{"formula": "ScAuO2", "sg": "R-3m", "case": "+3% biaxial strain in the (0001) plane", "xc": "MACE-MPA-0+D3(BJ) (machine-learned potential)", "energy relative to the unstrained cell [meV/atom]": 13.34, "mean in-plane stress, positive in tension [GPa]": 5.001}
{"formula": "Cu2HgSiSe4", "sg": "I-42m", "case": "(001) in-plane biaxial strain of -4.5%, no out-of-plane cell relaxation", "xc": "PET-OMAD-S (machine-learned potential)", "energy relative to the unstrained cell [meV/atom]": 46.75, "mean in-plane stress, positive in tension [GPa]": -8.450}